DFT results

NiSi [Pnma, orthorhombic], suspended (100)-oriented film, 3.07 nm in thickness,, conduction along [010] at 300 K, partitioned by atomic-sphere projection weights, slab of 48 atomic layers cleaved to leave Si 0.87 Å above the underlying Ni plane on each face by r2SCAN meta-GGA → fraction of the ballistic conductance carried by surface states (more than 75% of their weight within 5 Å of the surface) 4 %
amorphous HfO2 film on amorphous InGaZn4O7, Hf atom (bonded to 5 O at 2.02 to 2.17 Å and 1 H at 2.24 Å; bonded to the added H; 0.3 Å into the amorphous HfO2 from the interface) at an O vacancy with added 2 H (charge +2; 0.1 Å into the amorphous InGaZn4O7 from the interface) in a stack by HSE06 hybrid DFT (remark: one small model of the interface; includes a wider rearrangement of the stack) → ground-state IAO charge of Hf 1.48 e